DFT results

Cu3Co (space group No. 65), (001) in-plane biaxial strain of +3% by PBEsol -> total magnetic moment per atom 0.33 μB/atom
PdCo2Fe3 (space group No. 123) by PBE -> total magnetic moment per atom 2.05 μB/atom
L12 Ni3Cu, pressure: 6 GPa by PBEsol (remark: doubtful) -> total magnetic moment per atom 0.36 μB/atom
CrKCsF6 (space group No. 216), using the CsKMoF6 cell parameters by PBE -> total magnetic moment per atom 0.22 μB/atom